DFT-PBEsol predicts that TaZrW2 (space group P2/m) has an avg. NN distance at the Zr site (8 neighbors) of 2.826 Å. PBE+D3(BJ) gives ZrSeTe (space group Pm) an avg. NN distance at the Zr site (8 neighbors) of 3.031 Å. PBE+D3(BJ) predicts that ZrSnP₂I₂ (space group Pm) has an avg. NN distance at the Zr site (8 neighbors) of 2.904 Å.